Calculated properties

compound; symmetry; system; method; remark; result; observed
PbSi₄C₅; P3m1; -; HSE06@PBE; -; theoretical Eg (direct) 1.973 eV; -
Sc₂LuAlO₆; P-6m2; -; MACE-MPA-0 (machine-learned potential); -; bulk modulus K 160 GPa; -
Ba₂HfZrTe₆; P-3m1; -; PET-MAD-S 1.6 (machine-learned potential); -; "C11 55.71 GPa; C12 31.80 GPa; C13 16.97 GPa; C33 59.41 GPa; C44 -17.42 GPa"; -
L10 AuCu; -; -; PW91; doubtful: it relaxed to a cell whose proportions differ from the given one's by over 8%; "electronic density of states near the Fermi level (within about 0.2 eV) 0.307 states/eV per atom; mean carrier speed at the Fermi energy 10.14 10⁵ m/s"; -
InGa₂AlO₆; R3; -; LDA; -; theoretical Eg (direct) 2.451 eV; -
WReS₂Te₂; P-6m2; external pressure of 1 GPa; rev-vdW-DF2; -; "length of lattice vector a 3.391 Å; lattice parameter c 12.74 Å; density 9.018 g/cm3; average nearest-neighbor distance 2.566 Å; average W-site bond length (6 nearest neighbors) 2.714 Å"; -
quartz-type BeF₂; P3₁21; -; GGA-PBE; -; total (electronic + ionic) dielectric constant 4; -
MnFeO₃; R3c; -; GGA-PBE; -; maximum spin magnetic moment on a single atom 3.849 μB; -
Ge₂SiC; P-6m2; -; GFN1-xTB (tight binding); without LO-TO splitting; maximum zone-center phonon frequency (no LO-TO splitting) 551 cm-1; -
WS₂; -; sheet; r²SCAN; -; electron affinity χ 4.0 eV; -
pyrochlore La2Ti2O7; Fd-3m; +0.5% uniaxial strain along [110]; LDA; -; "E_strain 0.257 meV atom⁻¹; applied uniaxial stress (σ > 0 for tension) 1.310 GPa"; -
Cd4SSe2Te; P3m1; +2% biaxial strain in the (0001) plane, other dimensions held; Stillinger-Weber (force field); -; "E_strain 8.463 meV atom⁻¹; mean in-plane stress (negative in compression) 2.301 GPa"; -
SnSi₂O₆; C222; +3% equibiaxial strain in (100), other strain components zero; GGA-PBE; -; effective mass of electrons 0.60 mₑ; -
Li2SO3; Cc; -; LDA; doubtful; formation enthalpy -2.1 eV/atom; Li2SO3 (phase not stated): formation enthalpy = -281.3 kcal/mol, or -2.033 eV/atom (298 K)
YBAlN₃; P2₁; -; WC; -; theoretical Eg (direct) 1.639 eV; -
LiGaAsCl; I2₁2₁2₁; external pressure of 1.5 GPa; GGA-PBE; -; "longest As–X distance (X = first-shell neighbor) 2.598 Å; volume change -5.089 %"; -